Simulation summary

Calculations on Cr substituting for Ga (Cr_Ga) in cubic GaAs (charge -1, spin 2, about Cs symmetry, nucleus: Ga with 4 As at 2.43 to 2.47 Å, 3.99 Å from the atom with the most spin, mean of 2 alike) with DD-PBE0 on HSE06 geometries yield a ∫(ρ↑ − ρ↓) dV over the atom's Voronoi cell of 0.017 electrons. With PBEsol on HSE06 geometries, we obtain for a Cl–Se defect pair (Cl_i–Se_Si) in diamond cubic Si (charge 0, spin 1/2, about Cs symmetry, nucleus: Si with 3 Si at 2.33 to 2.36 Å and 1 Se at 2.46 Å, with the most spin, mean of 2 alike) (remark: probably depends on the cell's size; sensitive to the k-mesh) a ∫(ρ↑ − ρ↓) dV over the atom's Voronoi cell of 0.046 electrons. Calculations on a W–La defect pair (W_Hf–La_Zr) in ordered Hf0.5Zr0.5O2 (space group Pc, no. 7) (polar orthorhombic phase, Hf and Zr in alternate (001) planes, charge -1, spin 1, about C1 symmetry, nucleus: W with 7 O at 1.93 to 2.26 Å, part of the defect and with the most spin) with r2SCAN on HSE06 geometries yield a ∫(ρ↑ − ρ↓) dV over the atom's Voronoi cell of 1.453 electrons. With PBEsol on HSE06 geometries, we obtain for Mg on C's site next to Sn on C's site in C (space group Fd-3m) (charge -1, spin 1/2, about C1 symmetry, nucleus: Sn with 6 C at 1.99 to 2.31 Å and 1 Mg at 2.30 Å, part of the defect, 3.47 Å from the atom with the most spin) a ∫(ρ↑ − ρ↓) dV over the atom's Voronoi cell of 0.006 electrons. With DFT-HSE06, we obtain for a Zr–Ca defect pair (Zr_Y–Ca_Y) in cubic Y2O3 (space group Ia-3, no. 206) (charge -1, spin 1/2, on the Y site with 6 O at a mean 2.28 Å and the Y site with 6 O at a mean 2.28 Å, about C1 symmetry, nucleus: Zr with 6 O at 2.14 to 2.29 Å, part of the defect and with the most spin) a ∫(ρ↑ − ρ↓) dV over the atom's Voronoi cell of 0.232 electrons, a PAW-sphere s spin population of the atom of 0.018 electrons, a l = 1 component of the spin population in the atom's PAW sphere of 0.004 electrons, an atomic d spin population ρ_d (PAW sphere) of 0.111 electrons and a f-orbital spin population in the atom's PAW sphere of 0.001 electrons. With PBEsol on HSE06 geometries, we obtain for Ir substituting for Hf (Ir_Hf) in monoclinic HfO2 (charge 0, spin 1/2, about C1 symmetry, nucleus: Hf with 7 O at 2.05 to 2.29 Å, 3.35 Å from the atom with the most spin) a ∫(ρ↑ − ρ↓) dV over the atom's Voronoi cell of 0.002 electrons. With r2SCAN on HSE06 geometries, we obtain for vanadium substituting for Si in beta-Si3N4 (space group P63/m, no. 176) (charge 0, spin 1/2, about Cs symmetry, nucleus: Si with 4 N at 1.71 to 1.74 Å, 2.96 Å from the atom with the most spin, mean of 2 alike) a ∫(ρ↑ − ρ↓) dV over the atom's Voronoi cell of 0.007 electrons. With r2SCAN on HSE06 geometries, we obtain for a P–Mg defect pair (P_N–Mg_Ga) in hexagonal GaN (charge 0, spin 1/2, about C3v symmetry, nucleus: P with 3 Ga at 2.23 Å and 1 Mg at 2.49 Å, part of the defect and with the most spin) a ∫(ρ↑ − ρ↓) dV over the atom's Voronoi cell of 0.492 electrons. With DD-PBE0 on HSE06 geometries, we obtain for a Co substitutional (Co_Ge) in diamond-cubic Ge (at the measured lattice, charge -1, spin 1, about C3v symmetry, nucleus: Ge with 1 Co at 2.36 Å and 3 Ge at 2.43 to 2.47 Å, 2.36 Å from the atom with the most spin, mean of 3 alike) (remark: a mean over unlike nuclei or directions; sensitive to the k-mesh) a ∫(ρ↑ − ρ↓) dV over the atom's Voronoi cell of 0.035 electrons. Calculations on Mo on Si's site in 3C-SiC (space group F-43m) (3C polytype, charge 0, spin 1, about Td symmetry, nucleus: Si with 4 C at 1.87 to 1.89 Å, 3.12 Å from the atom with the most spin, mean of 12 alike) with DD-PBE0 on HSE06 geometries yield a ∫(ρ↑ − ρ↓) dV over the atom's Voronoi cell of 0.019 electrons. Calculations on Cr substituting for La (Cr_La) in hexagonal La2O3 (charge 0, spin 3/2, about Cs symmetry, nucleus: Cr with 4 O at 1.86 to 1.94 Å, part of the defect and with the most spin) with PBEsol on HSE06 geometries yield a ∫(ρ↑ − ρ↓) dV over the atom's Voronoi cell of 2.660 electrons. With PBEsol on HSE06 geometries, we obtain for F on O's site next to Hf on Al's site in theta-Al2O3 (space group C2/m) (charge -1, spin 1/2, on the O site with 3 Al at a mean 1.83 Å and the Al site with 6 O at a mean 1.93 Å, about C1 symmetry, nucleus: F with 2 Al at 1.88 to 1.93 Å and 1 Hf at 2.20 Å, part of the defect, 2.2 Å from the atom with the most spin) a ∫(ρ↑ − ρ↓) dV over the atom's Voronoi cell of 0.054 electrons.